1. PtSn2 on ZnS(001): r²SCAN interfacial energy per unit area (γ_int) 0.85 J/m2
2. bilayer MgCl₂ (space group 164): r2SCAN+rVV10 separation work 0.17 J/m2, shear-mode force constant per unit area 9.6 GPa/nm, gap between the layers' outermost nuclei 3.114 Å